compound	space group	system	method	result
O13Ti2W3	C222_1, orthorhombic	-	r²SCAN+U	volume 13.3 Å³/atom
(11-20) CdO14Pb3Ru4 surface	R-3m, rhombohedral	-	r²SCAN	surface energy 1.00 J/m2
Au5Zn	C2/m	(20-1) surface	LDA	surface energy 1.15 J/m2
(0001) CoFe3Zr2 surface	R-3m, rhombohedral	-	r²SCAN	surface energy 2.40 J/m2
MnSn5O12	Pmmm	-	r²SCAN+rVV10	mass that the first step gives off as O2 0.8 %
SbSi5Ti3	Pmmn, orthorhombic	-	r²SCAN	volume 15.4 Å³/atom
(01-15) C2CaHf2N6 surface	R-3m, rhombohedral	-	G0W0 from r²SCAN, with the vacuum from r²SCAN	ionisation energy by G0W0 at the most stable face 6.12 eV; electron affinity by G0W0 2.25 eV
BCa8Mo7O31	P1, triclinic	-	r²SCAN+U	density 4.04 g/cm³; energy above competing phases 43 meV/atom
Ti3Re2AgCd	Cmmm	(010) surface	r²SCAN	work function 4.12 eV
Be3Li10O8	P2/c, monoclinic	start: r²SCAN	GW (G0W0 from r²SCAN)	calculated band gap 8.36 eV
Pt2ZnAl	I4/mmm	(111) surface	r²SCAN+rVV10	surface energy 1.93 J/m2
As2GaLi5S	I-4m2, tetragonal	-	G0W0 with spin-orbit coupling	calculated band gap 2.12 eV